HgCd3S4 (space group Amm2)
functional: DFT (PBEsol)
bulk modulus: 61 GPa

Be3ZnSeTe3 (space group Pmm2)
functional: PET-MAD-S 1.6 (machine-learned potential)
bulk modulus: 56 GPa